r²SCAN gives the Ta_Nb-O_i pair in Nb (Im-3m) (108-site supercell) (remark: not checked against measurements) a binding energy (most stable structure identified, positive for attraction and negative for repulsion) of 0.059 eV. r2SCAN+rVV10 gives the band of the C-O stretch of O bonded to C and two Mo (the 2nd highest in wavenumber of 3 such; one mode per cell) at the reacting site after the step Ru(dmbd)(CO)3 → Ru(dmbd)(CO)2* + CO* (dmbd = 2,3-dimethylbutadiene) on bare (110)-oriented Mo (1.1 nm² cell) (remark: the product may have lower forms) a mean internuclear distance r of the bonds taking part in the stretch of 1.325 Å and a Cartesian spring constant between the bonded atoms along the internuclear axis of 28.8 eV/Å². r²SCAN gives W at an interstitial site in wurtzite GaN (charge 0, atom: N with 1 W at 1.81 Å and 2 Ga at 1.86 to 1.98 Å, 1.8 Å from the defect) (remark: metastable, as the same atoms form a lower defect) a QTAIM atomic charge of N in the ground state of -1.44 e and a change in N Bader charge relative to the perfect crystal of 0.17 e. ωB97M-V/SMD//B3LYP-D4 gives neutral aqueous hydrolysis of Ge(SiH3)(OH)2–SiH3 (a cluster mimicking SiGe) at the Ge–Si bond (6 further explicit waters, in pure water, direct path with no adduct) (remark: this method missed its lab check) a reactant-complex free energy at 25 °C, referenced to the free reactants of 12.3 kJ/mol, a Gibbs free energy of the first transition state (Ge–O formation, Ge–Si cleavage and H transfer) relative to the separated reactants at 25 °C of 151.5 kJ/mol, a relative Gibbs energy ΔG of the intermediate (bond cleaved, incoming group bound to the central atom, 25 °C, separated reactants as zero) of 143.2 kJ/mol and a relative Gibbs energy of the post-reaction complex (25 °C, separated reactants as zero) of -14.4 kJ/mol. PBEsol on HSE06 geometries gives Sn on Ga's site next to a vacancy of Ga in zinc-blende GaAs (F-43m) (charge 0, spin 1, about Cs symmetry, nucleus: As with 4 Ga at 2.45 to 2.48 Å, 6.84 Å from the atom with the most spin, mean of 2 alike) (remark: probably depends on the cell's size) a ⁷⁵As NQCC of 9.95 MHz and a Voronoi spin population of the atom of 0.040 electrons. r²SCAN gives Mg at the Ni position in Ni3Si (Pm-3m) (rich limits set by the pure elements or spontaneous vacancies, ignoring other compounds) (remark: not checked against measurements) a dissolution energy of Mg from bulk Mg (Ni-rich) of 0.88 eV and a dissolution energy of Mg from bulk Mg (Si-rich) of 0.30 eV. binary-encounter-Bethe (BEB) theory on G0W0 levels//ωB97X-D3(BJ) gives gaseous MgCp(tBu) (name: (tert-butyl)(cyclopentadienyl)magnesium) (remark: not checked against measurements) an electron-impact total ionization cross section (TICS) at 8 eV of 0.0145 Å², an electron-impact total ionization cross section (TICS) at 10 eV of 0.904 Å², an electron-impact total ionization cross section (TICS) at 12 eV of 2.27 Å², an electron-impact total ionization cross section (TICS) at 15 eV of 5.31 Å², an electron-impact total ionization cross section (TICS) at 20 eV of 11.5 Å² and an electron-impact total ionization cross section (TICS) at 30 eV of 20.0 Å². r2SCAN+rVV10 gives the reaction NH3(g) + CH3* → NH2* + CH4(g) (exchange with a surface group; the molecule's H atom bonds to the surface group's C atom, and the rest of the molecule stays on the surface) at a surface Ga atom on otherwise clean GaN(10-10) surface with a lone Mg atom in the nearest same-kind top site that isn't bonded to the site (a neighbouring N bears H, 1.32 nm² cell) a transition-state interatomic distance of the H–C bond made in the reaction of 1.29 Å, a TS bond length of the N–H bond that is cleaved of 1.54 Å, a TS bond length of the Ga–C bond that is cleaved of 2.24 Å and a ν_i(TS), lower bound of 918 cm-1. harmonic transition-state theory on RPBE//rev-vdW-DF2 gives the reaction CH4* → CH3* + H* on Si-terminated MnP-type RhSi(011) (axes b < a < c) precovered with 8.8 CH3 per nm² (1.58 nm² cell) (remark: the layer rearranges into a lower form than its reference; the layer has a lower arrangement that the search missed; the barrier may be too high, as the path starts above the reactants' lowest state; counts from the reactant's rearranged layer; the top may be too high, as its layer is in a higher form than the reactant's; the search may have missed a lower arrangement of the layer; the barrier may be too low, as DFT didn't follow the whole path) a log10(k_f/s⁻¹) at 200 °C of -18.2, a log10(k_f/s⁻¹) at 300 °C of -13.4 and a log10(k_f/s⁻¹) at 400 °C of -10.1. PBEsol on rescaled r2SCAN geometries predicts that (111) cleavage through a layer of substitutional Sc on Rh sites in Rh (Fm-3m) (4.0 Sc per nm² or 1 per 4 primitive cells of the plane, neutral cell, cut between atomic planes 2.19 Å apart) (remark: the same calculation in r2SCAN missed its lab check; may be of another magnetic state) has a change in relaxed work of separation per Sc atom (bulk-to-surface segregation energy, negative if embrittling) of -0.36 eV and a change in relaxed work of separation ΔW_sep/W_sep,0 relative to the pure crystal of -4.8 %. binary-encounter-Bethe (BEB) theory on Hartree-Fock orbitals with an ωB97M-V threshold gives gaseous VMe4 (name: tetramethylvanadium) (remark: not checked against measurements) an electron-impact total ionization cross section (TICS) at 8 eV of 0.0344 Å², an electron-impact total ionization cross section (TICS) at 10 eV of 0.163 Å² and an electron-impact total ionization cross section (TICS) at 12 eV of 0.572 Å². r2SCAN+rVV10 gives Co/Cu(111) (single Co adatom, 0.25 ML O) (remark: this method missed its lab check on metal adatoms; the adatom is metastable, as it's lower once it enters or rearranges the surface; the added element's arrangement is assumed) an energy change on adsorbing an isolated atom on the surface (negative if bound) of -4.472 eV. r2SCAN+rVV10 gives Rh at the Mo position in 2H-MoSe2 (remark: the spin is unsure) a number of singly occupied orbitals in the 0 charge state of 1, a number of singly occupied orbitals in the -1 charge state of 0.0 and a m_loc(Rh), q = 0, PAW-sphere projection of 0.15 Bohr magnetons. optB88-vdW//rev-vdW-DF2 gives SiH3SiHSiH3 adsorbed on Si-terminated tetragonal MoSi2(112) precovered with 3.6 (Cp) per nm² (1.65 nm² cell) (remark: the same calculation in rev-vdW-DF2 missed its lab check on clean surfaces; the layer rearranges into a higher form than its reference, and a lower one may exist; the search may have missed a lower arrangement of the layer) a formation energy referenced to gas-phase SiH4 and H2 of 0.15 eV. r²SCAN predicts that a C–C defect pair (C_{i}–C_{i}) in 4H-SiC (4H polytype, charge +1, Cs symmetry, local vibrational mode: the highest of 4, shared by the defect's C and C) has a kinetic energy distribution (KED) fraction for one of the two C atoms in the defect of 0.64, a fractional contribution to the mode's kinetic energy from the defect's other carbon atom of 0.24, a fraction of the mode's kinetic energy on one C atom 1.39 Å from the defect C atom of 0.11 and a polar angle θ of the displacement relative to c (one C of the two in the defect) of 37 °. optB86b-vdW on r2SCAN geometries gives Pd migration by the interstitial mechanism in WSi2 (I4/mmm) (remark: not checked against measurements) a migration barrier within the (001) plane of 3.21 eV and an upper bound on the migration barrier for three-dimensional diffusion of 3.64 eV.